When YNbO$_{4}$ [P2/c, No. 13] is calculated with SevenNet-l3i5 (machine-learned potential), the shear modulus (Hill average) is 59.10 GPa, the Young's modulus (Hill average) is 155.4 GPa, the Poisson's ratio (Hill average) is 0.315, the longitudinal speed of sound in a polycrystal is 6.381 km/s, the transverse speed of sound in a polycrystal is 3.318 km/s and the elastic Debye temperature is 474.2 K.